DFT results

Compound, Symmetry, System, Functional, IP [eV]
cesium metavanadate (CsVO3), Pbcm, (010) slab, r2SCAN, 6.19
NaAcS2(001) slab, I41/amd, -, r2SCAN+rVV10, 4.67
RbAu, Fm-3m, (100) surface, r2SCAN, 5.09
γ-tungsten trioxide(100) slab, -, -, r2SCAN, 8.15